{"compound": "otherwise hydrogen-terminated Si(001)-2×1 surface", "system": "reaction B(C2H5)2* → BH(C2H5)* + C2H4(g) (β-hydride elimination; the group's β H atom goes to the B atom that bore the alkyl) at the two atoms of one dimer (Si-B(C2H5)2 and Si-H), calculated in a cell of 2.36 square nanometers", "method": "r2SCAN+rVV10", "length of the new H-B bond in the product [Å]": 1.20}